B1 NaI, (110) face, film thickness 9.1 Å by HSE06 hybrid DFT => conduction band minimum below the vacuum level 2.12 eV [lab value: NaI (Fm-3m): electron affinity = 1.5 eV]
InGaAsSb (space group P3m1), (11-20) surface, 8.5 Å film by DFT (PBEsol) => conduction band minimum below the vacuum level 3.72 eV
ZnSiN2 (space group R3m), (11-20) surface, 7.7 Å film by PBE0@PBE => conduction band minimum below the vacuum level 3.68 eV
2H-WTe2, freestanding sheet, 1 layer thick by HSE06@PBE => conduction band minimum below the vacuum level 3.18 eV
CdTe, slab cut parallel to the (10-10) plane, thickness ~12 Å, Se replacing the outermost Te atoms by SCAN => conduction band minimum below the vacuum level 4.43 eV
orthorhombic KCNS, (010) face, film thickness 16.4 Å by HSE06@PBE => conduction band minimum below the vacuum level 1.29 eV
Sb2SeTe2 (space group No. 160), freestanding sheet, thickness of 2 layers by rev-vdW-DF2 (remark: doubtful) => conduction band minimum below the vacuum level 4.40 eV
anti-CdCl2-type Cs2O, (11-20) face, film thickness 6.2 Å by r2SCAN meta-GGA => conduction band minimum below the vacuum level 1.21 eV [lab value: Cs2O (R-3m): electron affinity = 0.6 eV (n-type)]
SrCaCu2Sb2 (space group No. 164), (11-20) face, film thickness 9.0 Å by DFT (PBE) => conduction band minimum below the vacuum level 2.97 eV
GeSiO4 (space group Cmmm), (010) surface, 15.3 Å film by PBEsol+D3(BJ) => conduction band minimum below the vacuum level 5.48 eV
pyrite PtP2, (001) face, film thickness 5.7 Å by r2SCAN meta-GGA => conduction band minimum below the vacuum level 4.97 eV
CdHg2Te3 (space group No. 156), (11-20) face, film thickness 4.6 Å by DFT (PBEsol) => conduction band minimum below the vacuum level 3.63 eV
CaMgO4 (space group No. 14), (001) face, film thickness 5.2 Å by DFT-LDA => conduction band minimum below the vacuum level 1.89 eV
In4GaP3As2 (space group No. 160), (11-20) face, film thickness 4.2 Å by DFT (PBEsol) => conduction band minimum below the vacuum level 3.67 eV
ZrTiHf4S12, freestanding sheet by r2SCAN meta-GGA => conduction band minimum below the vacuum level 5.46 eV
CdZnSeTe (space group No. 160), (11-20) face, film thickness 15.3 Å by DFT (PBE) => conduction band minimum below the vacuum level 4.28 eV
CdHgS2 (space group No. 31), (100) face, film thickness 6.2 Å by DFT (PBEsol) => conduction band minimum below the vacuum level 4.28 eV
Sb2S3 (space group No. 62), freestanding sheet, thickness of 2 layers by PBE0@PBE => conduction band minimum below the vacuum level 3.63 eV
Na2HgO2, (110) film, about 7 Å thick, with Pb for the outermost Hg by LAK => conduction band minimum below the vacuum level 3.06 eV
Bi3SbAs2Se3Te6, sheet by HSEsol (remark: doubtful) => conduction band minimum below the vacuum level 5.01 eV
MgSnN2 (space group No. 160), (11-20) face, film thickness 5.1 Å by PBE+D3(BJ) => conduction band minimum below the vacuum level 4.74 eV
ScInS3 (space group No. 8), (010) face, film thickness 7.6 Å by HSE06 hybrid DFT => conduction band minimum below the vacuum level 4.52 eV
WSeTe (space group No. 186), freestanding sheet, 1 layer thick by rev-vdW-DF2 (remark: doubtful) => conduction band minimum below the vacuum level 4.09 eV
B3 TiC, (110) face, film thickness 11.7 Å by HSE06 hybrid DFT => conduction band minimum below the vacuum level 3.09 eV